## hydrogen-terminated silicon (111) surface (one H per topmost atom) after replacing 7.8 hydrogen atoms per square nanometer with iodine, recoil ejection of I from the surface, 1.15 nm² slab at 0 K, outermost I launched along the outward normal, 1 bond to substrate Si
r2SCAN molecular dynamics results
remark: this method missed its lab check on differences between elements' cohesive energies
recoil energy at the ejection threshold: 3.18 eV
ratio of threshold recoil energy to frozen-atom removal energy: 1.34

## initially bare Au(100), after adsorbing 0.7 F per nm², reaction 1/2 F2(g) → F(surface), 1.34 nm² cell
rev-vdW-DF2//r2SCAN+rVV10 results
remark: r2SCAN+rVV10 missed its lab check
coverage-averaged reaction energy, 0 → this coverage: -1.98 eV

## Ta solute at the Σ9 (111)/(-1-15)[1-10] asymmetric tilt GB in fcc Cu, Cu substitutional site, 3.4 Å off the boundary plane, 1 solute/1.00 nm²
r2SCAN results
remark: this method missed its lab check
E_seg relative to a substitutional site in bulk Cu (negative if bound): -0.20 eV

## parallel-stacked bilayer GaSe in the AbbA BccB configuration, biaxial strain of +2%, stacking sequence read from the bottom up, capital letters denote anions
LDA results
remark: not checked against measurements
energy of the valence band top measured from the vacuum level above: -5.534 eV
EC − E_vac,top: -4.423 eV

## CH₃CH₂I* dissociation to C₂H₅* + I* on Cl/Mo(110) with 8.9 Cl atoms/nm², A = 1.12 nm²
optB88-vdW//rev-vdW-DF2 results
remark: the same calculation in rev-vdW-DF2 missed its lab check on clean surfaces' barriers; the barrier may be too high, as the path starts above the reactants' lowest state; the saddle is mainly another motion than the bond's breaking
reaction barrier measured from the adsorbed reactant: 1.63 eV
saddle-point energy with respect to the gaseous reactant: 1.20 eV

## model 2 of an O vacancy with added 2 H near the a-HfO₂/a-SiO₂ interface, 0.3 Å from interface 1 on the amorphous HfO₂ side
HSE06 results
remark: one site in one model; includes a wider rearrangement of the stack; its depth differs with its charge; this method missed its lab check
Fermi level above the amorphous HfO₂ VBM at which charge states +2 and 0 have equal formation energy: 3.27 eV

## gas-phase ligand-exchange reaction VOCl₃ + SiH₂Cl₂ → VH(O)Cl₂ + SiHCl₃
CCSD(T)//ωB97X-D3(BJ) results
remark: not checked against measurements
H(products) − H(reactants) at 298 K: 39.0 kJ/mol

## MgZnO2 (Pmc21) with In on 3.12% of the Mg sites (6.6×10²⁰ cm⁻³), ordered alloy, periodic array of neutral dopants, at the undoped r2SCAN lattice, no spin-orbit coupling
r2SCAN results
remark: not checked against measurements
doping shift ΔEv of the lowest-energy component of the split VB edge: -0.044 eV
spectral weight carried by the lowest component of the split valence band maximum: 20 %
energy of the second-lowest VBM-derived level in the doped crystal relative to the undoped VBM: -0.002 eV
spectral weight of the second-lowest VBM-derived level: 75 %

## HfZrO4 (space group Pc), Al on Hf's site next to Sc on Hf's site, polar orthorhombic phase, Hf and Zr in alternate (001) planes, charge -1, spin 1/2, about C1 symmetry, nucleus: Sc with 7 O at 2.04 to 2.58 Å, part of the defect, 2.58 Å from the atom with the most spin
r2SCAN on HSE06 geometries results
remark: this charge is never the stable one
N↑ − N↓ in the atom's Voronoi cell: -0.003 electrons

## the reaction Ti(N(CH3)2)3(Cp)* → Ti(N(CH3)2)2(Cp)* + N(CH3)2* on Si-terminated C54-TiSi2(111) precovered with 2.8 (Cp) per nm², 1.82 nm² cell
rev-vdW-DF2 results
d(Ti–N) at the transition state for the bond being cleaved: 3.73 angstrom
ν‡ (magnitude of the imaginary frequency, fixed slab): 101 cm^-1
transition-state net Bader charge of the adsorbate: -0.39 e
ΔZPE‡ (forward): 0.01 eV

## one W atom inserted into an a-C:H network containing 36% hydrogen, charge q = +2, EF − E_VBM = Eg/2, mean of the per-cell minimum-energy sites
HSE06 on r2SCAN geometries results
remark: not checked against measurements; the glass is a bond-switching model; an electronic state is unsure; the glass settled further in some cells
solution energy relative to a free W atom: -0.96 eV

## loss of H from Rh(acac)(CO)₂* to give Rh(CH₃C(O)CHC(CH₂)O)(CO)₂* and H* on Rh(111) precovered by C₂H₅ at 5.1 per nm², 1.57 nm² cell, acac: acetylacetonate
RPBE//rev-vdW-DF2 results
remark: the barrier may be too high, as the path starts above the reactants' lowest state; the reactant is unbound in this method, so this means little
reaction barrier measured from the adsorbed reactant: 3.07 eV

## AuAl₂ (space group No. 225), diffusion of interstitial phosphorus, host Au pushed off its site and replaced by P in the relaxed initial state
r2SCAN + harmonic transition-state theory results
remark: not checked against measurements; the lowest interstitial has a host atom off its site, which may take a high barrier to reach; in the undisturbed crystal it would dissolve less, bind to vacancies more strongly and perhaps move faster; most of the impurity would be trapped at vacancies, so a measured diffusivity would be lower; reaching this path from the most stable site may cost more
base-10 logarithm of the diffusivity D (m²/s) at 100 °C: -21.5
base-10 logarithm of the diffusivity D (m²/s) at 400 °C: -14.8
base-10 logarithm of the diffusivity D (m²/s) at 800 °C: -11.7
Arrhenius activation energy Ea of diffusion at 400 °C: 1.11 eV
log10 of the diffusion pre-exponential factor D0 (m²/s) at 400 °C: -6.5

## amorphous oxide with a metal composition of In:Ga:Zn = 1:4:1, Ga atom (bonded to 4 O; 3.65 Å from the defect) at interstitial H (charge +1; as a hydroxyl; nearest metals Ga at 2.4 Å, Ga at 2.4 Å, Ga at 2.7 Å, In at 3.1 Å and Ga at 3.1 Å)
r2SCAN results
remark: such values missed their lab check; a learned potential made the glass
⁷¹Ga C_Q: 17.2 MHz
EFG tensor asymmetry: 0.88

## reaction N2H4* → 2 NH2* on Ru(0001) precovered with 1.3 dmpd per nm², 1.59 nm² cell, dmpd: 2,4-dimethylpentadienyl
r2SCAN+rVV10//rev-vdW-DF2 results
remark: not checked against measurements
energy of reaction with all species adsorbed separately: -1.88 eV

## amorphous In-Ga oxide (In:Ga = 1:5), O atom (bonded to 3 Ga; 2.92 Å from the defect) at an O vacancy (charge 0; the missing O was bonded to 1 In and 2 Ga; nearest metals In at 1.4 Å, Ga at 1.5 Å, Ga at 2.5 Å, In at 3.4 Å and Ga at 3.6 Å)
r2SCAN results
remark: such values missed their lab check; a learned potential made the glass
¹⁷O quadrupole coupling C_Q (eQV_zz/h): 5.38 MHz
EFG tensor asymmetry: 0.54

## amorphous InGaZnO4 of low density (5.53 g/cm³), In atom (with a share of the trapped electrons; neighbours O at 2.12, 2.18, 2.25 and 2.41 Å; nearest metal In at 2.84 Å; 1.97 Å from the defect) at an O vacancy with one H 2.5 Å away (charge -1; as H on metal; the missing O was bonded to 4 In; the metals nearest to the vacant site are In at 1.9 Å, In at 2.0 Å, In at 2.5 Å, In at 2.7 Å and Ga at 3.6 Å)
r2SCAN results
remark: a learned potential made the glass; metals trap two of the electrons, and in HSE06 such forms are almost never as stable as charge +1; includes a lasting rearrangement of the glass
defect-induced increase in the s-electron population of the atom's sphere: 0.13

## gaseous HI, name: hydrogen iodide
binary-encounter-Bethe (BEB) theory on G0W0 levels//ωB97X-D3(BJ) results
remark: not checked against measurements
Maxwellian electron-impact ionization rate coefficient at Te = 2 eV: 2.6e-16 m³/s
Maxwellian electron-impact ionization rate coefficient at Te = 3 eV: 2e-15 m³/s
Maxwellian electron-impact ionization rate coefficient at Te = 5 eV: 1.2e-14 m³/s
Maxwellian electron-impact ionization rate coefficient at Te = 10 eV: 5.2e-14 m³/s

## amorphous ternary oxide containing indium and zinc in a mole ratio of 1 to 2, Zn atom (bonded to 4 O; 2.94 Å from the defect) at an O vacancy holding two H (charge +2; as one H on metal and a hydroxyl; the missing O was bonded to 2 In and 2 Zn; nearest metals Zn at 1.9 Å, In at 2.4 Å, Zn at 2.7 Å, In at 2.7 Å and Zn at 3.1 Å)
HSE06 on r2SCAN geometries results
remark: such values missed their lab check; a learned potential made the glass; the sign means little, as η is near 1
⁶⁷Zn quadrupole coupling C_Q (eQV_zz/h): -17.1 MHz

## Ge(111) surface with each topmost Ge atom bonded to one H atom, etch step (*Ge)3GeH + Br(g) → (*Ge)3Ge• + HBr(g) (Br• taking H), in-plane cell area of 1.25 nm²
r2SCAN+rVV10 results
remark: not checked against measurements; without the halogen atom's spin-orbit coupling
E(separated products) − E(separated reactants): -0.84 eV
reaction energy before product desorption (relative to isolated reactants): -1.10 eV

## monoclinic Ga₂O₃, carbon–hafnium complex (CO–HfGa), charge -1, Ga position with CN 6 and d(Ga–O) = 1.94–2.08 Å, plus O position with CN 4 and d(O–Ga) = 1.87–2.08 Å
r2SCAN results
q_Bader(O) for one atom 2.2 Å from the defect center: -1.31 e
q_Bader(Ga) for one atom 2.3 Å from the defect center: 1.81 e
q_Bader(O) for one atom 2.3 Å from the defect center: -1.34 e
q_Bader(Ga) for one atom 2.4 Å from the defect center: 1.76 e
q_Bader(O) for one atom 2.4 Å from the defect center: -1.32 e
q_Bader(O) for one atom 2.5 Å from the defect center: -1.33 e

## amorphous AlOF (a-AlOF), ligand transfer F* + Al(C2H5)3 → C2H5* + AlF(C2H5)2, which hands C2H5 to a top Al atom (originally bonded to 4 F and 2 O), cell area 1.39 nm²
rev-vdW-DF2//r2SCAN+rVV10 results
remark: not checked against measurements; one site of one small amorphous model; the starting site has a lower form
ΔE_ads before reaction (negative if bound): -1.08 eV
E_rxn, isolated reactants to isolated products: 0.23 eV
ΔE from separated reactants to adsorbed products, prior to desorption: -1.14 eV
desorption energy of the volatile product: 1.37 eV

## Cl on O's site in amorphous In-Ga oxide (In:Ga = 1:2), at an O site originally bonded to Ga at 1.94 Å, Ga at 1.97 Å, In at 2.19 Å
HSE06 (relaxed in HSE06) results
remark: a learned potential made the glass; not checked against measurements; one site in one model
O vacancy filling energy relative to ½Cl₂ (q = +2 empty, q = +1 filled, EF at the CBM, negative if exothermic): -1.25 eV

## perovskite-type PbTiO₃ in which zirconium replaces 2 of the titanium atoms in 8 formula units, SQS, no configurational averaging, zero stress, space group: P4mm
HSE06 on r2SCAN+rVV10 geometries results
remark: not checked against measurements; functionals give different forms of the perovskite cell
calculated VBM–CBM gap: 3.35 eV

## IrAl (space group Pm-3m), randomly placed W atoms on Ir sites, 6.1 per 100 lattice sites, or 12% of the Ir sites, atoms at rest, averaged over directions
LDA + Kubo-Greenwood on PBEsol geometries results
remark: spin-orbit coupling, which is left out, would probably raise it
electrical resistivity in the T → 0 limit: 81.7 uOhm cm
specific residual resistivity of the defects ρ0/c: 13 μΩ cm per % of sites

## wurtzite GaN (space group P63mc), As on N's site next to a vacancy of N, net spin 1 μB at charge +2 and 0 μB at charge +1
HISS results
remark: one charge is never the lowest (negative U); such values missed their lab check
0 K emission peak width (FWHM) for capture of a CBM electron by the +2 charge state: 0.42 eV

## argutite (GeO₂), arsenic–hydrogen complex (As_Ge–Hᵢ), charge +1, spin 1/2, about C1 symmetry, nucleus: H with 1 O at 0.99 Å, part of the defect, 2.52 Å from the atom with the most spin
PBEsol on HSE06 geometries results
remark: this charge is never the stable one
¹H isotropic hyperfine coupling constant: -5.37 MHz
¹H anisotropic hyperfine constant b (A∥ = a + 2b): 4.43 MHz
N↑ − N↓ in the atom's Voronoi cell: 0.003 electrons

## amorphous oxide with a metal composition of In:Ga:Zn = 1:3:2, O atom (neighbours Ga at 1.88 Å (which has 4 O), Ga at 2.00 Å (4 O), Zn at 2.12 Å (5 O), In at 2.29 Å (5 O)), pristine structure from quench run 6, 1 eV line broadening, absolute energy scale set by the measured peak of ZnO
r2SCAN with a full core hole results
remark: not checked against measurements; a learned potential made the glass
O K-edge σ_abs at peak 1 of 2: 1.12 Mb
O K-edge absorption cross section at the 2nd of 2 peaks: 0.87 Mb

## amorphous oxide with a metal composition of In:Ga:Zn = 2:3:1, Zn atom (bonded to 5 O; 2.85 Å from the defect) at interstitial H (charge +1; as a hydroxyl; nearest metals Ga at 2.4 Å, Ga at 2.5 Å, Ga at 2.6 Å, In at 2.8 Å and Zn at 2.8 Å)
HSE06 on r2SCAN geometries results
remark: such values missed their lab check; a learned potential made the glass; the sign means little, as η is near 1
⁶⁷Zn quadrupole coupling C_Q (eQV_zz/h): 12.9 MHz

## gas-phase dissociation Si(OMe)3(Me-amd) → Si(OMe)2(Me-amd) + OCH3, Me-amd: N,N'-dimethylacetamidinato
r2SCAN-D4//ωB97X-D3(BJ) results
remark: not checked against measurements
dissociation energy at 0 K: 4.43 eV

## alpha-cristobalite SiO₂ (101) surface, single silanol coverage 4.9 /nm², reaction O-W(NtBu)2(NMe2)* + OH → O-W(NtBu)2(OH)* + NMe2 (ligand's substitution by a radical; following O-H* + W(NtBu)2(NMe2)2 → O-W(NtBu)2(NMe2)* + HNMe2; the grafted W is bonded to one O of the surface), surface supercell of 1.63 nm²
HSE06-D3(BJ)//r2SCAN+rVV10 results
remark: not checked against measurements; the surface has already gained unpaired spins
adsorption energy of the reactant before it reacts (negative values mean binding): -1.66 eV

## amorphous ternary oxide containing gallium and zinc in a mole ratio of 5 to 1, Ga atom (bonded to 4 O; 3.26 Å from the defect) at interstitial H (charge -1; as a hydroxyl; nearest metals Ga at 2.3 Å, Ga at 2.4 Å, Ga at 2.6 Å, Zn at 2.7 Å and Ga at 3.1 Å)
r2SCAN results
remark: such values missed their lab check; a learned potential made the glass; metals trap two of the electrons
⁷¹Ga C_Q: 20.1 MHz
EFG tensor asymmetry: 0.64